DFT results

Formula & Space group & Case & Functional & Remark & Result \\
\hline
triclinic Li₂UMo₂O₁₀ & P-1 & neutral oxygen vacancy defect (Vac_O) (site 4 of 5), periodic cell with 30 atoms & HSE06 & - & calculated maximum gap around the Fermi energy 3.068 eV; calculated E_gap (HOMO-LUMO) 1.554 eV \\
tetragonal Co₂Cu₂Al₃ & I4mm & neutral cobalt antisite on the copper site (Co_Cu) (next to 5 Al, 5 Co and 4 Cu), periodic cell with 35 atoms & PBEsol & - & average outward relaxation of the first-neighbor shell around the defect -0.017 Å; maximum host-atom displacement 0.043 Å \\
antiperovskite tetracobalt nitride & - & cadmium-for-cobalt substitution (Cd_Co) (12-fold site), substitution level 1/32 & MVS & - & mean density of states in a window of roughly ±0.4 eV centred on EF 0.895 states/eV per atom; spin polarisation near the Fermi level -85.78 %; max. atomic spin moment ms 2.034 μB \\
tetragonal ErMn₂Ge₂ & I4/mmm & - & HSEsol & - & calculated VBM–CBM gap 0.00 eV \\
orthorhombic K₂AuP & Cmcm & mercury-for-gold substitution (Hg_Au), substitution level 1/8 & PET-MAD-S 1.6 (machine-learned potential) & - & substitution energy 0.84 eV \\
orthorhombic CsUCuSe₃ & Cmcm & neutral copper antisite on the uranium site (Cu_U), vs. pure elements, 36 atoms/cell & r2SCAN & doubtful: it includes the strain energy of another functional's geometry & defect formation energy 5.12 eV \\
tetragonal YRhInGa₄ & P4/mmm & neutral indium antisite on the rhodium site (In_Rh), periodic cell with 28 atoms & r2SCAN+SOC & - & mean density of states in a window of roughly ±0.4 eV centred on EF 0.333 states/eV per atom \\
trigonal YSc₂Al₃N₆ & P-3m1 & - & PBE0 & - & calculated maximum gap around the Fermi energy 1.631 eV; calculated E_gap (HOMO-LUMO) 1.631 eV \\
monoclinic Y₂ScC & C2/c & - & r2SCAN-L & - & mean density of states in a window of roughly ±0.4 eV centred on EF 1.067 states/eV per atom \\
cubic RbVN₂ & Fd-3m & neutral nitrogen vacancy defect (Va_N), periodic cell with 32 atoms & PBE0 & doubtful & total spin moment ms of the cell 0.500 μB; max. atomic spin moment ms 0.096 μB \\
triclinic Pb₄Cd₃SeTe₆ & P-1 & neutral hydrogen interstitial (Hᵢ), periodic cell with 28 atoms & r2SCAN & - & maximum host-atom displacement 0.360 Å \\
rhombohedral Ga₄Al₂BP₇ & R3m & neutral gallium vacancy defect (Vac_Ga) (site 3 of 4), periodic cell with 56 atoms & optB86b-vdW & doubtful & total spin moment ms of the cell 1.06 μB \\
tetragonal VCr₂Mn₃ & P4/mmm & - & HSE06 & doubtful: a missing or small moment may come from starting with too little spin, or none & mean density of states in a window of roughly ±0.4 eV centred on EF 0.816 states/eV per atom \\
La2AgSi3 & P-6m2 & - & r2SCAN & - & mean density of states in a window of roughly ±0.2 eV centred on EF 0.519 states/eV per atom \\
orthorhombic K₃F₂Br & Immm & (100) surface plane, film thickness 12.8 Å & HSE06 & - & ionization energy 5.79 eV \\
trigonal TaTi₅C₄Si₂ & P-3m1 & neutral tantalum vacancy defect (Vac_Ta), periodic cell with 48 atoms & r2SCAN+SOC & - & mean density of states in a window of roughly ±0.4 eV centred on EF 0.296 states/eV per atom \\
Pd2Co2Ni2Si3 & Amm2 & - & SevenNet-0 (machine-learned potential) & - & V/N 12.2 Å³ per atom \\
hexagonal Ni₃GeTe₂ & P6₃/mmc & two-dimensional crystal, 1L & r2SCAN+rVV10 & - & work function φ 4.44 eV \\
monoclinic La₂NiPdZn & Cm & - & HSE06 & - & calculated VBM–CBM gap 0.00 eV \\
monoclinic zirconium molybdate (ZrMo₂O₈) & C2/m & tungsten-for-molybdenum substitution (W_Mo), substitution level 1/8 & HSE06 & doubtful: it includes the strain energy of another functional's geometry & substitution energy -1.39 eV \\
CsPtF6 & R-3m & (11-20) surface, 4.0 Å film & BLYP & - & mean density of states in a window of roughly ±0.2 eV centred on EF 1.856 states/eV per atom \\
ZrScIr3In2 & Pm & - & HSE06 & doubtful: it includes the strain energy of another functional's geometry & excess enthalpy over a mechanical mixture of R3m Sc₂Ir₃In₂ and R3m Zr₂Ir₃In₂ 4.049 meV atom⁻¹ \\
monoclinic PdZn₃ & C2/m & - & GAM & - & mean density of states in a window of roughly ±0.4 eV centred on EF 0.279 states/eV per atom \\
Ge8SSe2Te5 & P1 & neutral Te vacancy (site 3 of 5), 48-atom cell, from the pure elements & MS0 & doubtful: it includes the strain energy of another functional's geometry & defect formation energy 2.28 eV \\